First-principles data

Crystal; Space group; Method; R at λ = 450 nm [%]; R at λ = 550 nm [%]; R at λ = 633 nm [%]; R at λ = 650 nm [%]
BaBi3; Pm-3m, no. 221; r2SCAN+rVV10; 67; 72; 76; 75
Pd3AuSn2; P-3m1, no. 164; r²SCAN; 46; 55; 60; 63
MoCr; Pm-3m, no. 221; r²SCAN; 58; 61; 61; 61
CaYRu4; F-43m, no. 216; r²SCAN; 66; 73; 75; 75